Simulation summary

Np2ScIr3 in P63/mmc, no. 194 by r²SCAN -> density 15.86 g/cc, energy relative to the most stable decomposition products 79 meV atom⁻¹, cohesive energy of the solid 6.48 eV per atom, total density of states (TDOS) at E_F 0.51 per eV per atom